SnO2 in Pnma was studied in PBEsol+D3, where its computed band gap equals 1.59 eV. Measurements on SnO2 (P42/mnm) find a band gap of 3.54 eV. trigonal Cd₂MgSe₃(10-10) surface in #164 (film 10.3 angstroms in thickness) was studied in DFT-LDA (remark: doubtful: it includes the strain energy of another functional's geometry), where its surface energy equals 0.77 J/m2. tetragonal IrRuBaAs₂ in #119 was studied in HISS, where its computed band gap equals 0.00 eV. Within r²SCAN, Pb substituting for In in In2Ga2PAs3 in Amm2 (1 in 8) is found to have a lattice constant a of 4.121 Å, a lattice constant b of 8.284 Å, a lattice constant c of 11.82 Å, a mean distance from the doped site to its 4 nearest neighbours of 2.739 Å and a change in volume per atom of 1.545 %. Within DFT-LDA, rhombohedral ZnCN₂(10-10) surface in #166 (film 9.3 angstroms in thickness) is found to have an ionization energy of 5.37 eV. Within r2SCAN+rVV10+SOC, the (101) surface of La3ZnIn2 in P4/mmm (10.8 Å film) (remark: doubtful: it includes the strain energy of another functional's geometry) is found to have a surface energy of 1.19 J/m2. K4Mg4As2BiSb in I4mm was studied in GGA-PBEsol, where its bulk modulus equals 25 GPa. Within HISS, a (001) film of MnYGe (about 14 Å thick, orientation given in the ordered crystal's axes, with lanthanum in place of the outermost yttrium) is found to have a computed band gap of 0.00 eV.